surface decomposition of SiClI₂* to SiI₂* + Cl* on the Si termination of Mo₅Si₃(110) / RPBE//rev-vdW-DF2 / activation barrier from the adsorbed reactant 0.05 eV